rhombohedral GaLaO3 by hybrid DFT (HSE06) -> calculated band gap Eg 5.50 eV [experiment: GaLaO3 (orthorhombic perovskite, Pnma): band gap 4.4 eV]
ZrHfSi4C6 (Cm, #8) by MACE-MPA-0 (machine-learned potential) -> Debye temperature from elastic wave velocities 477.2 K
Nb3Te4 (P63/m, #176), point defect Cd(Nb), 1/18 substitution by r2SCAN-L (remark: doubtful: it includes the strain energy of another functional's geometry) -> substitutional energy 1.42 eV
InKS (Cmcm, #63) by DFT (PBEsol) -> Hill-averaged shear modulus GH 12.49 GPa, Hill-averaged Young's modulus 31.98 GPa, Hill-averaged Poisson ratio 0.280, longitudinal acoustic velocity (polycrystalline average) 3.387 km s⁻¹, transverse sound velocity vt of the polycrystalline aggregate 1.872 km s⁻¹, Debye temperature from elastic wave velocities 202.4 K
ZnTl2F4 (I4/mmm, #139), (100) face, 6.2 Å thin film by DFT (LDA) -> VBM depth below vacuum 6.13 eV
AlInAsSb (Pmn21, #31), (110) face, 11.2 Å thin film by SCAN+rVV10 -> VBM depth below vacuum 5.12 eV
MoOI3Cl (Cm) by DFT (LDA) -> density of states within about 0.4 eV of the Fermi energy 0.463 states/eV per atom
NiMnYGe2 (I-4m2, #119), (100) face, 4.0 Å thin film by PBEsol+DMFT -> calculated band gap Eg 0.00 eV
PdMnO4, point defect Cl(O) (next to 2 Mn and 1 Pd) in a sheet, 1/24 substitution by DFT (PBEsol) (remark: not the ground state; doubtful) -> VBM depth below vacuum 6.53 eV
Rb2N3I (P4/mbm, #127) by hybrid DFT (HSE06) -> calculated largest gap near EF 5.111 eV, calculated E_LUMO − E_HOMO 5.111 eV
WHfSi, film with its surfaces parallel to the (100) planes, ~10 Å thick, outermost Hf replaced by Zr by DFT (PBEsol) -> average nearest-neighbour interatomic distance 2.553 Å, out-of-plane distance between the outermost atoms 9.375 Å, minimum distance d_min from a substitution site to any atom in the rest of the slab 2.645 Å
In3Ca2 (Fdd2, #43), point defect Mg(In) (site 1 of 2), 1/18 substitution by vdW-DF-cx (remark: doubtful: it includes the strain energy of another functional's geometry) -> substitutional energy 0.64 eV
InScY6N8 (P2/m, #10), point defect P(N) (site 3 of 4), 1/16 substitution by hybrid DFT (HSE06) -> substitutional energy 1.77 eV
FePt2Ni (P4/mmm), Mn substituting for Fe, 1 in 8 by BEEF-vdW (remark: doubtful: it includes the strain energy of another functional's geometry) -> substitutional energy -0.55 eV
RuYSi (P4/nmm, #129), point defect V(Si)[0], 24-atom simulation cell, with respect to the elemental phases by vdW-DF-cx (remark: doubtful: it includes the strain energy of another functional's geometry) -> E_f 4.51 eV
Sc4Sr3O9 (R3, #146), point defect Sn(Sc) (site 2 of 4), 1/8 substitution by RS-DDH -> calculated largest gap near EF 2.395 eV, calculated E_LUMO − E_HOMO 1.259 eV, total spin moment ms of the cell 1 μ_B, maximum spin magnetic moment on a single atom 0.190 μ_B